Calculated properties

DD-PBE0 run on O vacancy in low-density a-InGaZnO4 (density 4.75 g/cm³), 168-atom cell, configuration 4, Fermi energy at the conduction band edge, ½O2 reference (remark: a learned potential made the glass; not checked against measurements; corrected for the glass's own relaxation) finished: defect formation energy at the lowest-energy site, q = 0 = 2.58 eV